First-principles data

Q: What does r2SCAN give for HgZn<sub>4</sub>SeTe<sub>4</sub> (space group Cm)?
A: The m<sub>h</sub>* (harmonic average over directions) is 0.411 m₀.

Q: What does HSE06 give for the Mn<sub>2</sub>ZrWO<sub>8</sub>(010) surface (space group Cmmm) (t<sub>film</sub> = 7.0 Å) (remark: not the ground state)?
A: The theoretical band-gap energy is 3.01 eV.

Task: estimate the r2SCAN+D3(BJ) result for the In<sub>2</sub>AlAs<sub>3</sub>(100) surface (space group C2) (t<sub>film</sub> = 6.3 Å).
Answer: electron affinity χ 4.62 eV

Q: What does r2SCAN+D3(BJ)-ATM give for the V<sub>N</sub>[0] defect in Zr<sub>5</sub>N<sub>2</sub> (space group P-1) (28-atom host supercell, N-rich regime)?
A: The formation energy E<sub>f</sub> is 4.32 eV.

Q: What does MACE-MPA-0 (machine-learned potential) give for the Cl<sub>N</sub> defect in MnN (manganese mononitride) (space group Fm-3m) (on 1 of 16 sublattice sites) (remark: not the ground state)?
A: The substitution energy is 2.12 eV.

Q: What does rVV10 give for the Se<sub>Sb</sub>[0] defect (site 2 of 2) in Ge<sub>3</sub>Sb<sub>2</sub>Se<sub>2</sub>Te<sub>4</sub> (space group Cm) (33-atom supercell)?
A: The density of states N(E) averaged over approximately E<sub>F</sub> ± 0.4 eV is 0.272 states/eV per atom.

Task: estimate the PBEsol result for YFeGe (space group I4/mmm).
Answer: stiffness matrix element C13 64.68 GPa, stiffness matrix element C33 139.8 GPa, stiffness matrix element C44 44.12 GPa, maximum atom-resolved spin moment 0.343 μB, Hill-averaged Poisson ratio 0.246 and longitudinal wave velocity of the polycrystalline aggregate 5.123 km s⁻¹

Q: What does r2SCAN give for Ga7AlP4As4 (space group P3m1)?
A: The formation energy is -0.50 eV per atom.

Task: estimate the PET-MAD-S 1.6 (machine-learned potential) result for Sc<sub>2</sub>RhPd (space group Immm).
Answer: arithmetic mean of the Voigt and Reuss shear moduli 43.42 GPa, polycrystalline Young's modulus (Hill) 116.5 GPa, stiffness matrix element C11 181.7 GPa, stiffness matrix element C12 89.35 GPa, stiffness matrix element C13 96.05 GPa and stiffness matrix element C33 175.8 GPa

Q: What does rev-vdW-DF2 give for the In<sub>Nb</sub> defect (site 2 of 2) in NbSe<sub>2</sub> (niobium diselenide) (space group P6<sub>3</sub>/mmc) (on 1 of 12 sublattice sites) (remark: doubtful: it includes the strain energy of another functional's geometry)?
A: The substitution energy is 3.12 eV.

Q: What does HSE06 give for Ag7Al (space group P-1)?
A: The density of states N(E) averaged over approximately E<sub>F</sub> ± 0.4 eV is 0.236 states/eV per atom.

Q: What does r2SCAN give for the Ga<sub>In</sub> defect in Ag<sub>3</sub>In (space group I4/mmm) (with 20% gallium) (remark: doubtful: the k-mesh, or the interpolation on it, may be too coarse)?
A: The unit-cell parameter a is 4.117 Å and the c lattice constant is 8.537 Å.

Task: estimate the PET-OMAD-S (machine-learned potential) result for La<sub>5</sub>PtZn<sub>4</sub> (space group P4/mmm).
Answer: mean atomic volume 24.7 A^3/atom

Q: What does MS1 give for Hf<sub>4</sub>IrAu (space group P4/mmm)?
A: The theoretical band-gap energy is 0.00 eV.

Task: estimate the HSE06 result for Rb<sub>2</sub>SSe<sub>2</sub> (space group Cmc2<sub>1</sub>).
Answer: mean atomic volume 34.9 A^3/atom

Task: estimate the r2SCAN result for a (11-20)-cut slab of CaZrP<sub>2</sub> (approximately 9 Å thick, indexed in the ordered unit cell, with Mg on the outermost Ca sites).
Answer: electron affinity χ 4.49 eV

Task: estimate the HSE06 result for the (100) surface plane of NaNiO<sub>2</sub> (sodium nickel oxide) (space group Pmmn) (t<sub>film</sub> = 5.6 Å) (remark: doubtful: it includes the strain energy of another functional's geometry).
Answer: specific surface energy 1.07 J/m^2

Task: estimate the HSE06 result for the Sr<sub>La</sub> defect (6-fold site) in La<sub>3</sub>Al<sub>2</sub> (space group P4/mbm) (on 1 of 18 sublattice sites) (remark: doubtful: it includes the strain energy of another functional's geometry).
Answer: substitution energy 0.72 eV

Task: estimate the PBEsol result for the V<sub>Te</sub>[0] defect (site 3 of 3) in Pb<sub>4</sub>SnSe<sub>2</sub>Te<sub>3</sub> (space group Imm2) (supercell size: 30 atoms, reference: pure elements).
Answer: formation energy E<sub>f</sub> 1.91 eV

Q: What does r2SCAN+rVV10 give for a 2D sheet of RhMn<sub>3</sub>Te<sub>8</sub> (space group R-3m) (1L)?
A: The magnetic moment is 0.72 μB/atom.

Task: estimate the HISS result for CaHgBr<sub>2</sub> (space group R-3m).
Answer: theoretical minimum direct energy gap 4.275 eV and m<sub>h</sub>* (harmonic average over directions) 1.243 m₀

Q: What does HSE06 give for the LaNiAgSi<sub>2</sub>(100) surface (space group P4/nmm) (t<sub>film</sub> = 8.3 Å)?
A: The vacuum work function is 3.92 eV.

Q: What does mBEEF give for the HfTaAu(100) surface (space group P4/nmm) (t<sub>film</sub> = 10.3 Å)?
A: The vacuum work function is 3.89 eV.

Q: What does HSE06 give for the EuAl<sub>2</sub>Ge<sub>2</sub>(11-20) surface (space group P-3m1) (t<sub>film</sub> = 6.3 Å)?
A: The theoretical band-gap energy is 0.00 eV.

Q: What does HSE06 give for the H<sub>i</sub>[0] defect in Zr<sub>3</sub>Ni<sub>4</sub>Ge<sub>2</sub>Si<sub>2</sub> (space group C2/m) (33-atom supercell)?
A: The density of states N(E) averaged over approximately E<sub>F</sub> ± 0.4 eV is 0.278 states/eV per atom.

Q: What does rev-vdW-DF2 give for GeBiTe3 (space group P-31m)?
A: The arithmetic mean of the Voigt and Reuss shear moduli is 12.68 GPa, the polycrystalline Young's modulus (Hill) is 31.96 GPa, the stiffness matrix element C11 is 56.44 GPa, the stiffness matrix element C12 is 17.98 GPa, the stiffness matrix element C13 is 12.24 GPa and the stiffness matrix element C33 is 23.22 GPa.

Task: estimate the PBEsol+D3(BJ) result for Na<sub>3</sub>TeH (space group Pm-3m).
Answer: longitudinal wave velocity of the polycrystalline aggregate 4.194 km s⁻¹, polycrystalline transverse sound velocity 2.596 km s⁻¹ and Debye temperature Θ<sub>D</sub> from the average sound velocity 316.9 K

Task: estimate the PBEsol result for the Hf<sub>2</sub>CoGe<sub>2</sub>(100) surface (space group P4/mbm) (t<sub>film</sub> = 6.2 Å).
Answer: density of states N(E) averaged over approximately E<sub>F</sub> ± 0.2 eV 1.119 states/eV per atom

Q: What does HSE06 give for the MgV<sub>2</sub>Ir<sub>3</sub>(101) surface (space group P4/mmm) (t<sub>film</sub> = 8.2 Å) (remark: doubtful: it includes the strain energy of another functional's geometry)?
A: The specific surface energy is 2.38 J/m^2.

Q: What does HSE06 give for Ag<sub>2</sub>Cd<sub>4</sub>InGaSe<sub>8</sub> (space group Amm2)?
A: The mass per unit volume is 5.524 g cm⁻³, the ⟨d<sub>NN</sub>⟩ is 2.565 Å, the unit-cell parameter a is 8.667 Å, the b-axis length is 8.662 Å, the c lattice constant is 11.87 Å and the average distance between Ga and its 4 nearest neighbours is 2.437 Å.

Q: What does HSE06 give for the (010) surface of Au4Cu2Zn3 (space group C2/m) (7.6 Å film)?
A: The theoretical band-gap energy is 0.00 eV.

Task: estimate the SevenNet-0 (machine-learned potential) result for Fe<sub>3</sub>Ni<sub>8</sub> (space group C2/m).
Answer: mean atomic volume 11.0 A^3/atom